1. FeTeBr in #160: HSE06 hybrid DFT (remark: not the ground state; doubtful: it includes the strain energy of another functional's geometry) E_f -0.2 eV atom⁻¹
2. CaZn7O12 in #204: r2SCAN meta-GGA E_f -1.1 eV atom⁻¹
3. Hf3NbC2N2 in #160: HSE06 hybrid DFT (remark: doubtful: it includes the strain energy of another functional's geometry) E_f -1.3 eV atom⁻¹
4. CuSc2AlO5 in P3m1: r2SCAN meta-GGA (remark: doubtful: it includes the strain energy of another functional's geometry) E_f -2.8 eV atom⁻¹
5. Co2NiPd in #129: HSE06 hybrid DFT (remark: doubtful: it includes the strain energy of another functional's geometry) E_f -0.1 eV atom⁻¹
6. ZrPt2S6 in #12: vdW-DF-C09 (remark: doubtful: it includes the strain energy of another functional's geometry) E_f -1.0 eV atom⁻¹
7. Cu3CoPtNi in #99: r2SCAN meta-GGA (remark: doubtful: it includes the strain energy of another functional's geometry) E_f 0.1 eV atom⁻¹
8. CoCu15 in #187: DFT (PBEsol) E_f 0.1 eV atom⁻¹
9. GaAl3N3Sb in #8: r²SCAN-L (remark: doubtful: it includes the strain energy of another functional's geometry) E_f -0.7 eV atom⁻¹
10. Sc5CoGa4 in P4/mmm: SevenNet-0 (machine-learned potential) E_f -0.6 eV atom⁻¹
11. Co6NiTa2V2 in #156: HSE06 hybrid DFT E_f 0.3 eV atom⁻¹
12. Rb2Au6SnGe in #160: r²SCAN-L (remark: doubtful: it includes the strain energy of another functional's geometry) E_f -0.3 eV atom⁻¹
13. HfZr4MoSi4 in P4/m: r2SCAN meta-GGA E_f -0.9 eV atom⁻¹
14. Sn3Pb3Se5Te in #99: HSE06 hybrid DFT (remark: doubtful: it includes the strain energy of another functional's geometry) E_f -0.5 eV atom⁻¹
15. Hg3Zn3S2Se4 in #156: DFT-LDA E_f -0.4 eV atom⁻¹
16. Lu2CoGa8 in #123: MACE-MPA-0 (machine-learned potential) E_f -0.5 eV atom⁻¹
17. Mn2AlInN in P4/mmm: HSE06 hybrid DFT (remark: doubtful: it includes the strain energy of another functional's geometry) E_f 0.0 eV atom⁻¹
18. VNi in #38: SevenNet-0 (machine-learned potential) E_f -0.2 eV atom⁻¹
19. Al2NO in #166: r2SCAN meta-GGA E_f -1.2 eV atom⁻¹
20. SrSb4O6Br2 in #139: rVV10 E_f -1.6 eV atom⁻¹
21. β-MoGe2 in I4/mmm: HSE06 hybrid DFT E_f -0.2 eV atom⁻¹
22. Pd3In4 in #12: SevenNet-0 (machine-learned potential) E_f -0.4 eV atom⁻¹
23. CuAgSn6 in #148: HSE06 hybrid DFT E_f 0.2 eV atom⁻¹
24. PbHgSe2 in #164: HSE06 hybrid DFT (remark: doubtful: it includes the strain energy of another functional's geometry) E_f -0.3 eV atom⁻¹
25. Pb3Ge3S2Se4 in #164: DFT (PBEsol) E_f -0.4 eV atom⁻¹
26. MgHg2Zn3Te6 in P3m1: HSE06 hybrid DFT E_f -0.5 eV atom⁻¹
27. YC12 in Fm-3m: RPA@r²SCAN E_f 2.1 eV atom⁻¹
28. Fe5Ge2Si in #69: PET-OMat-S (machine-learned potential) (remark: not the ground state) E_f -0.1 eV atom⁻¹
29. BaAgZn2 in #166: LDA+SOC E_f -0.2 eV atom⁻¹
30. K3OsS4 in #139: DFT-LDA (remark: doubtful: it includes the strain energy of another functional's geometry) E_f -0.8 eV atom⁻¹
31. Ge4S2SeTe in #160: DFT (PBEsol) (remark: doubtful: it relaxed to a cell whose proportions differ from the given one's by over 8%) E_f -0.2 eV atom⁻¹
32. NaCuH2S2 in #6: DFT-LDA (remark: doubtful: it includes the strain energy of another functional's geometry) E_f -0.5 eV atom⁻¹